DFT results

With r2SCAN+rVV10, we obtain for a ZnTmCsTe3(010) slab (Cmcm, No. 63) (Cs termination above 2 Te, from the bulk band edges) (remark: 4f levels left out) an electron affinity of 1.02 eV.

With r2SCAN+rVV10, we obtain for FeBaB (P4/nmm, No. 129) a formation energy of -0.04 eV/atom.